First-principles data

magnesium cadmium sulfide (Mg$_5$CdS$_6$) (P31m) was studied in r2SCAN+rVV10, where its calculated density equals 2.58 g/cm^3, its E$_{compound}$ − E$_{competing}$ phases equals 42 meV per atom and its cohesive energy per atom equals 3.91 eV per atom.

Within DFT-r2SCAN, Cu$_{12}$PdO$_4$(PO$_4$)$_3$ (Cm) is found to have a calculated density of 5.40 g/cm^3, an E$_{compound}$ − E$_{competing}$ phases of 167 meV per atom, a cohesive energy per atom of 4.38 eV per atom and a DOS at E$_F$ of 0.36 per eV per atom.

Bi$_4$As$_2$S$_3$ (R-3m) was studied in r2SCAN+rVV10, where its calculated density equals 7.13 g/cm^3, its E$_{compound}$ − E$_{competing}$ phases equals 57 meV per atom, its cohesive energy per atom equals 3.05 eV per atom and its DOS at E$_F$ equals 0.08 per eV per atom.

Sc$_6$Rh$_2$In intermetallic (Immm) was studied in DFT-r2SCAN, where its calculated density equals 5.11 g/cm^3, its E$_{compound}$ − E$_{competing}$ phases equals 29 meV per atom, its cohesive energy per atom equals 4.79 eV per atom and its DOS at E$_F$ equals 1.01 per eV per atom.

Sc2Nb3Si3 (Amm2) was studied in DFT-r2SCAN, where its calculated density equals 5.43 g/cm^3, its E$_{compound}$ − E$_{competing}$ phases equals 25 meV per atom, its cohesive energy per atom equals 5.91 eV per atom and its DOS at E$_F$ equals 0.39 per eV per atom.

ZrTiNbN4 (Amm2) was studied in DFT-r2SCAN, where its calculated density equals 6.33 g/cm^3, its E$_{compound}$ − E$_{competing}$ phases equals -8 meV per atom, its cohesive energy per atom equals 6.72 eV per atom and its DOS at E$_F$ equals 0.18 per eV per atom.

Y4CoCu3 (Pmm2) was studied in DFT-r2SCAN, where its calculated density equals 5.92 g/cm^3, its E$_{compound}$ − E$_{competing}$ phases equals 28 meV per atom, its cohesive energy per atom equals 4.29 eV per atom and its DOS at E$_F$ equals 0.68 per eV per atom.

Within DFT-r2SCAN, AgSbSe (Pnma) is found to have a calculated density of 5.79 g/cm^3, an E$_{compound}$ − E$_{competing}$ phases of 28 meV per atom and a cohesive energy per atom of 2.78 eV per atom.

Mn$_7$As$_{10}$O$_{18}$Br$_8$ (P-1) was studied in r2SCAN+U+rVV10, where its calculated density equals 4.36 g/cm^3 and its E$_{compound}$ − E$_{competing}$ phases equals -7 meV per atom.

Tl$_5$PbBi$_2$ intermetallic (Pbam) was studied in DFT-r2SCAN, where its calculated density equals 10.95 g/cm^3, its E$_{compound}$ − E$_{competing}$ phases equals 12 meV per atom, its cohesive energy per atom equals 2.24 eV per atom and its DOS at E$_F$ equals 0.34 per eV per atom.

A15 Nb$_3$Si (Pm-3n) was studied in DFT (LDA), where its calculated density equals 8.02 g/cm^3, its E$_{compound}$ − E$_{competing}$ phases equals 71 meV per atom and its DOS at E$_F$ equals 1.30 per eV per atom. When Nb3Si (hexagonal) is measured, the density is 7.8 g/cm³.

Within r2SCAN+rVV10, zinc lead bismuth arsenide (ZnPbBiAs) (R3m) is found to have a calculated density of 7.46 g/cm^3, an E$_{compound}$ − E$_{competing}$ phases of 206 meV per atom, a cohesive energy per atom of 2.51 eV per atom and a DOS at E$_F$ of 0.25 per eV per atom.

AuGaO2 (P63/mmc) was studied in DFT-r2SCAN, where its calculated density equals 10.27 g/cm^3, its E$_{compound}$ − E$_{competing}$ phases equals -3 meV per atom and its cohesive energy per atom equals 4.28 eV per atom.

tantalum ruthenium phosphide (TaRuP) (Pnma) was studied in DFT-r2SCAN, where its calculated density equals 12.42 g/cm^3, its E$_{compound}$ − E$_{competing}$ phases equals -58 meV per atom, its cohesive energy per atom equals 6.72 eV per atom and its DOS at E$_F$ equals 0.20 per eV per atom.

BiMgO3 (P21/c) was studied in DFT-r2SCAN, where its calculated density equals 7.30 g/cm^3, its E$_{compound}$ − E$_{competing}$ phases equals 117 meV per atom and its cohesive energy per atom equals 4.24 eV per atom.

cesium zinc selenide (Cs$_2$ZnSe$_2$) (Ibam) was studied in r2SCAN+rVV10, where its calculated density equals 4.65 g/cm^3, its E$_{compound}$ − E$_{competing}$ phases equals -65 meV per atom and its cohesive energy per atom equals 2.99 eV per atom.